Computed values

formula & space group & case & theory & remark & result \\
\hline
AgSnTlS3 & Cmcm & -0.8% biaxial strain in the (001) plane & r2SCAN & - & calculated bandgap energy 0.57 eV \\
Ag5SbS4 & C2/m & +2% uniaxial strain along [100] & r2SCAN & - & strain energy per atom 1.628 meV/atom; uniaxial tensile stress (negative in compression) 1.308 GPa \\
Y2AuMg & Fm-3m & on the lattice of Y2AuZn & r2SCAN & - & incompressibility 89 GPa \\
Ti2Co3Ga & R-3m & on the lattice of Sc2Co3Ga & r2SCAN & - & mean nearest-neighbor separation 2.523 Å; average nearest-neighbor distance at the 16-coordinate Ti site 2.908 Å \\
C12H12Cl4N2Ni & P-1 & - & rev-vdW-DF2 & doubtful & reciprocal of the direction-averaged inverse hole effective mass 3.998 mₑ \\
TaZrCoSi2 & C2/m & - & PET-OMat-S (machine-learned potential) & - & formation energy from the elements -0.76 eV per atom \\
Mg3Cd2HgSe6 & P3m1 & - & LDA & - & electron band mass 0.09 mₑ \\
Ga5Al3Te3Se5 & P3m1 & +3.6% shear strain between [11-20] and [1-100] & MS2 & - & calculated bandgap energy 0.50 eV \\